3R-MoSSe [R3m, No. 160] by rev-vdW-DF2 => formation energy from the elements -0.85 eV atom⁻¹
orthorhombic Sn2Ge3Se5 [Immm, No. 71] by PET-MAD-S 1.6 (machine-learned potential) => formation energy from the elements -0.23 eV atom⁻¹
orthorhombic WIrCo2 [Cmcm, No. 63] by PBEsol => formation energy from the elements -0.23 eV atom⁻¹
hexagonal K2AgAuTe2 [P-6m2, No. 187] by HSE06 => formation energy from the elements -0.76 eV atom⁻¹